Calculated properties

Calculations on the cubic InP (110)/cubic Dy$_2$O$_3$ (110) heterojunction with r2SCAN+rVV10 with HSE06 band edges (remark: 4f levels left out) yield a valence band offset E$_v$(InP) − E$_v$(Dy$_2$O$_3$) of 1.89 eV and a conduction band offset E$_c$(InP) − E$_c$(Dy$_2$O$_3$) of -2.22 eV.